First-principles data

gaseous gallium trifluoride (GaF3), Ga atom (bonded to 3 F), isolated molecule | r2SCAN ΔSCF on r2SCAN+rVV10 geometries (remark: its lab check passed, but lacked some of these elements; its calibration, in a metal, may not carry over) | Ga 2p3/2 binding energy (referenced to the vacuum level, calibrated to one measured line) 1127.11 eV
a-InGaZnO4 (6.9 OH/nm²), surface Ga atom (bonded to 4 O, and to Cl of the adsorbate; 1.0 Å below the adsorbate-free surface's top heavy atom) beside the adsorbed product of the step O-H* + HfCl4 → O-HfCl3* + HCl, adsorbate coverage of 0.86 per nm² | HSE06 ΔSCF on r2SCAN+rVV10 geometries (remark: its lab check passed, but had no case like this; one small patch, and a learned potential made the glass; the surface is metastable, as it has a lower form; its calibration, in a metal, may not carry over; the product may have lower forms) | Ga 2p3/2 XPS peak position on a binding-energy scale zeroed at the adsorbate-free surface's vacuum level and calibrated with one measured line 1122.75 eV
clean Mo(110) surface, Ga atom (in CH3Ga; bonded to C, and to 4 Mo of the surface) of reacted GaMe3 (split into CH3Ga (on Mo) and 2 × CH3 (on Mo)), adsorbate coverage of 0.89 per nm² | RPBE ΔSCF on r2SCAN+rVV10 geometries (remark: its lab check passed, but had no case like this; its calibration, in a metal, may not carry over; other products may be lower) | BE(Ga 2p3/2) relative to the Fermi edge with single-line experimental calibration 1115.84 eV
bare (110) face of GaAs, surface Ga atom (bonded to 3 As, and to Cl and Hf of the adsorbate; 0.6 Å below the adsorbate-free surface's top heavy atom) beside intact adsorbed HfCl4, adsorbate coverage of 0.74 per nm² | PBEsol ΔSCF on r2SCAN+rVV10 geometries (remark: its lab check passed, but had no case like this; its calibration, in a metal, may not carry over) | Ga 2p3/2 XPS peak position on a binding-energy scale zeroed at the adsorbate-free surface's vacuum level and calibrated with one measured line 1121.89 eV
pristine (010) facet of β-phase Ga2O3, surface Ga atom (bonded to 5 O; 1.7 Å below the adsorbate-free surface's top heavy atom) beside the adsorbed product of the step HfCl4 → HfCl3* + Cl*, adsorbate coverage of 0.73 per nm² | PBEsol ΔSCF on r2SCAN+rVV10 geometries (remark: its lab check passed, but had no case like this; the surface is metastable, as it has a lower form; its calibration, in a metal, may not carry over; the product may have lower forms) | Ga 2p3/2 XPS peak position on a binding-energy scale zeroed at the adsorbate-free surface's vacuum level and calibrated with one measured line 1123.64 eV
GaN(10-10) with one NH2 adsorbed at each top-layer Ga site and one H at each top-layer N site | HSE06 ΔSCF on r2SCAN+rVV10 geometries (remark: its lab check passed, but had no case like this; its calibration, in a metal, may not carry over) | BE(Ga 2p3/2) relative to E_vac for interior atoms ~6 Å beneath the surface (single-line experimental calibration) 1121.10 eV
gaseous tris(tert-butyl)gallium (Ga(tBu)3), Ga atom (bonded to 3 C), gas phase, single molecule | HSE06 ΔSCF on r2SCAN+rVV10 geometries (remark: its lab check passed, but lacked some of these elements; its calibration, in a metal, may not carry over) | Ga 2p3/2 binding energy (referenced to the vacuum level, calibrated to one measured line) 1122.49 eV
bare α-Al2O3(0001), Ga atom (in C4H10Ga; bonded to 2 C, and to 2 O of the surface) of reacted GaEt3 (split into C4H10Ga (on Al and O) and C2H5 (on Al)), coverage 0.73 per nm² | HSE06 ΔSCF on r2SCAN+rVV10 geometries (remark: its lab check passed, but had no case like this; its calibration, in a metal, may not carry over; other products may be lower) | Ga 2p3/2 XPS peak position on a binding-energy scale zeroed at the adsorbate-free surface's vacuum level and calibrated with one measured line 1123.13 eV
a-Si3N4 surface at coverages of 4.3 nm⁻² for NH2 and 4.3 nm⁻² for NH, Ga atom (bonded to 3 C, and to N of the surface) of intact adsorbed GaMe3, adsorbate coverage of 0.86 per nm² | r2SCAN ΔSCF on r2SCAN+rVV10 geometries (remark: its lab check passed, but had no case like this; one small patch, and a learned potential made the glass; the surface is metastable, as it has a lower form; its calibration, in a metal, may not carry over) | Ga 2p3/2 XPS peak position on a binding-energy scale zeroed at the adsorbate-free surface's vacuum level and calibrated with one measured line 1120.24 eV
bare TiN(100), Ga atom (bonded to 3 C, and to N of the surface) of intact adsorbed GaMe3, coverage 0.86 per nm² | RPBE ΔSCF on r2SCAN+rVV10 geometries (remark: its lab check passed, but had no case like this; its calibration, in a metal, may not carry over; the hole is probably overscreened in this small cell) | BE(Ga 2p3/2) relative to the Fermi edge with single-line experimental calibration 1117.32 eV
bare MgO(100), Ga atom (bonded to 3 C, and to O of the surface) of intact adsorbed GaMe3, coverage 0.71 per nm² | HSE06 ΔSCF on r2SCAN+rVV10 geometries (remark: its lab check passed, but had no case like this; its calibration, in a metal, may not carry over) | Ga 2p3/2 XPS peak position on a binding-energy scale zeroed at the adsorbate-free surface's vacuum level and calibrated with one measured line 1120.90 eV
a-SiO2 (4.1 OH/nm²), Ga atom (in C2H5Ga; bonded to C, and to 2 O of the surface) of the adsorbed product of the step O-H* + O-GaEt2* → (O)2GaEt* + C2H6 (earlier: GaEt3 binds at O-H and loses Et as C2H6), adsorbate coverage of 0.69 per nm² | HSE06 ΔSCF on r2SCAN+rVV10 geometries (remark: its lab check passed, but had no case like this; one small patch, and a learned potential made the glass; the surface is metastable, as it has a lower form; its calibration, in a metal, may not carry over; the product may have lower forms) | Ga 2p3/2 XPS peak position on a binding-energy scale zeroed at the adsorbate-free surface's vacuum level and calibrated with one measured line 1124.40 eV